[r2SCAN meta-GGA] vacancy-ordered double perovskite Rb2PtCl6: static dielectric constant κ = 5.6
[vdW-DF-C09] Mo4Ru2NiAl9 (P4mm): mean density of states in a window of roughly ±0.4 eV centred on EF = 0.529 states/eV per atom
[DFT (PBEsol)] monoclinic ordered NiMo0.75W0.25S4 (C2, #5): formation energy = -0.45 eV/atom
[r2SCAN meta-GGA] tetragonal HfRhIn5 (P4/mmm, #123): density = 9.421 g/cm3, mean NN distance = 2.840 Å, lattice parameter along the a axis = 4.566 Å, lattice constant c = 7.232 Å, Rh-site bond length averaged over the 8 nearest neighbours = 2.730 Å
[DFT (PBEsol)] MnFeHfGe2 (I-4m2): mean density of states in a window of roughly ±0.2 eV centred on EF = 0.620 states/eV per atom, DOS spin polarization near EF = -32.29 %, maximum site-projected spin moment = 2.275 μB, orbital magnetic moment of the most magnetic element = 0.027 μB, Voigt–Reuss–Hill shear modulus = 64.12 GPa, Young's modulus E in the Hill approximation = 170.7 GPa
[PET-OMat-S (machine-learned potential)] Ru2IrCo3Ni2 (Pmmm), +1.5% biaxial strain in the (001) plane: elastic strain energy = 5.204 meV/atom, mean in-plane normal stress in the tension-positive convention = 4.446 GPa
[HSE06 hybrid DFT] tetragonal AgInZnSiTe4 (I-4, #82): calculated direct band gap = 1.433 eV
[HSE06 hybrid DFT] trigonal Hf2CN4 (P-3m1, #164): lattice parameter along the a axis = 3.521 Å, lattice constant c = 8.023 Å, density = 8.194 g/cm3, mean NN distance = 1.715 Å, shortest Hf–neighbor distance in the first coordination shell = 2.085 Å, largest Hf–ligand distance in the first coordination shell = 2.162 Å
[MACE-MPA-0 (machine-learned potential)] monoclinic Sr2UP2O10 (C2/m, #12): cell volume per atom = 14.7 A^3/atom
[DFT (PBEsol)] trigonal ordered Cs0.5K0.5GeP (P3m1, #156): formation energy = -0.28 eV/atom
[PET-MAD-S 1.6 (machine-learned potential)] La3Li2Sn2 (Immm), -1.2% biaxial strain in the (001) plane: cell volume per atom = 28.6 A^3/atom
[evGW@r2SCAN] monoclinic ordered Cu2ZrTe2.5S0.5 (Cm, #8): calculated direct band gap = 0.829 eV
[MACE-MPA-0 (machine-learned potential)] rhombohedral Ir3AlB (R-3m, #166): incompressibility = 228 GPa
[DFT (PBEsol)] In6AlSb7 (R3m), -0.75% uniaxial strain along [1-100]: elastic strain energy = 0.331 meV/atom, uniaxial stress (+ tensile, − compressive) = -0.424 GPa
[PBEsol+DMFT] rhombohedral Co4Ga3Ge (R3, #146): largest persistent d-electron local moment in the paramagnet = 0.297 μB, maximum instantaneous local moment of a d shell = 1.399 μB, quasiparticle mass enhancement factor m*/mb = 1.550
[PET-OMat-S (machine-learned potential)] tetragonal HfRh4In2Si (P4/mmm, #123), -2% biaxial strain in the (001) plane: elastic strain energy = 8.548 meV/atom, mean in-plane normal stress in the tension-positive convention = -4.476 GPa